{"formula": "CePbCuO4", "sg": "I4mm, tetragonal", "xc": "SevenNet-0 (machine-learned potential)", "ΔH_f [eV/atom]": -1.91}
{"formula": "ordered Pt2Ge1.5Si1.5", "sg": "Pm, monoclinic", "xc": "DFT-LDA", "remark": "doubtful: it includes the strain energy of another functional's geometry", "ΔH_f [eV/atom]": -0.47}
{"formula": "Co2Ni", "sg": "I4/mcm", "xc": "DFT (PBEsol)", "ΔH_f [eV/atom]": 0.25}
{"formula": "zinc tin diarsenide", "sg": "P-4m2, tetragonal", "lab value": "ZnSnAs2 (I-42d): formation enthalpy -58.6 kJ/mol", "xc": "PBE+D3(BJ)", "ΔH_f [eV/atom]": -0.12}
{"formula": "Co3InPbS2", "sg": "R-3m, rhombohedral", "xc": "PET-OMat-S (machine-learned potential)", "ΔH_f [eV/atom]": -0.27}
{"formula": "Li2Ba2Cd3Sn3", "sg": "Cm, monoclinic", "xc": "PET-OMAD-S (machine-learned potential)", "ΔH_f [eV/atom]": -0.40}
{"formula": "PdFePt3Ni3", "sg": "P-4m2, tetragonal", "xc": "DFT (PBE)", "ΔH_f [eV/atom]": -0.12}
{"formula": "Pb4GeSn3", "sg": "Cm", "xc": "r2SCAN+rVV10", "ΔH_f [eV/atom]": 0.19}
{"formula": "HoFe5Al7", "sg": "Imm2, orthorhombic", "xc": "DFT (PBE)", "ΔH_f [eV/atom]": -0.40}
{"formula": "HfPtS4", "sg": "P2/m, monoclinic", "xc": "PBE+D3(BJ)", "ΔH_f [eV/atom]": -0.99}
{"formula": "Mg2PbBiBr3", "sg": "P4/mmm, tetragonal", "xc": "PBE+D3", "remark": "doubtful: it includes the strain energy of another functional's geometry", "ΔH_f [eV/atom]": -0.88}
{"formula": "Sn2CuO3", "sg": "Cmm2", "xc": "DFT-LDA", "ΔH_f [eV/atom]": -1.24}